[r2SCAN] HfZrMo4 (F-43m) (remark: metallic, and in good metals electrons carry most of the heat): electronic thermal conductivity LσT at 300 K (Wiedemann–Franz) = 58 W/m-K, bulk/shear modulus ratio = 3.04, longitudinal acoustic velocity = 5.38 km s⁻¹, shear wave velocity = 2.57 km s⁻¹, Debye velocity = 2.89 km s⁻¹, θ_Debye = 328 K, κ_min = 0.85 W/m-K
[r2SCAN] zirconium iridium phosphide (ZrIr5P) (P4/mmm) (remark: metallic, and in good metals electrons carry most of the heat): electronic thermal conductivity at 300 K from the Wiedemann–Franz law (PBEsol) = 59 W/m-K, bulk/shear modulus ratio = 2.02, longitudinal acoustic velocity = 5.31 km s⁻¹, shear wave velocity = 2.90 km s⁻¹, Debye velocity = 3.24 km s⁻¹, θ_Debye = 390 K, κ_min = 1.0 W/m-K